Calculated properties

gaseous AlMe(iPr), name: isopropyl(methyl)aluminium by binary-encounter-Bethe (BEB) theory on G0W0 levels//ωB97X-D3(BJ) (remark: this method missed its lab check) -> maximum of the total ionization cross section σ_ion(E) for electron collisions 16.3 Å²
gaseous CHCl2I, name: dichloroiodomethane by binary-encounter-Bethe (BEB) theory on Hartree-Fock orbitals with an ωB97M-V threshold (remark: this method missed its lab check) -> maximum of the total ionization cross section σ_ion(E) for electron collisions 13.1 Å²